First-principles data

[r²SCAN] La4GePTe2 [P2/m], neutral missing La atom (next to 1 Ge, 2 P and 3 Te), 32-atom cell: N(E) within ~0.4 eV of E_F = 0.207 states/eV per atom
[r²SCAN] NbFe8Al3 [P3m1], neutral missing Fe atom (site 4 of 4), 36-atom cell: N(E) within ~0.4 eV of E_F = 0.637 states/eV per atom, spin polarisation in the vicinity of the Fermi level = -17.49 %, net spin magnetization integrated over the cell = 50.15 μB, maximum site-projected spin moment = 2.738 μB
[HSEsol] NiCo2Ge2 [Pmma]: N(E) within ~0.4 eV of E_F = 0.350 states/eV per atom
[HLE17] Ba2CuGe3 [Fmmm], neutral antisite Cu on the Ge sublattice (site 1 of 2), 24-atom cell: N(E) within ~0.4 eV of E_F = 0.423 states/eV per atom
[GAM] Ag5Al7 [Pm], Au atom occupying an Ag lattice site (site 1 of 4), 1 in 10 (remark: doubtful: it relaxed to a cell whose proportions differ from the given one's by over 8%): N(E) within ~0.4 eV of E_F = 0.351 states/eV per atom
[PBEsol] Ta2CN [P-6m2], neutral C-on-N antisite, 32-atom cell: N(E) within ~0.4 eV of E_F = 0.530 states/eV per atom
[optB88-vdW] Hf4Co7Ge6 [Im-3m]: N(E) within ~0.4 eV of E_F = 0.524 states/eV per atom
[optB88-vdW] TiTaCo3Cu [R3m], Sc atom occupying a Ti lattice site, 1 in 4: N(E) within ~0.4 eV of E_F = 1.313 states/eV per atom